Formula  Case  Theory  Remark  Result
a-InGaZnO4 obtained at a quenching rate of 270 K ps⁻¹  Ga atom (bonded to 4 O; 3.74 Å from the defect) at interstitial H (charge -1; as H on metal; nearest metals Zn at 1.6 Å, Zn at 1.8 Å, In at 2.7 Å, Zn at 3.2 Å and Zn at 3.6 Å)  r2SCAN  such values missed their lab check; a learned potential made the glass; the structure isn't a minimum in HSE06; usually not the lowest form at this charge  gallium-71 quadrupolar coupling C_Q 20.4 MHz; asymmetry ηQ of the quadrupole coupling tensor 0.32
amorphous Ga2O3  Ga atom (bonded to 4 O; 3.92 Å from the defect) at an O vacancy holding one H (charge +1; as H on metal; the missing O was bonded to 4 Ga; nearest metals Ga at 1.8 Å, Ga at 2.1 Å, Ga at 2.2 Å, Ga at 2.3 Å and Ga at 3.4 Å)  LAK on r2SCAN geometries  such values missed their lab check; a learned potential made the glass  gallium-71 quadrupolar coupling C_Q 11.2 MHz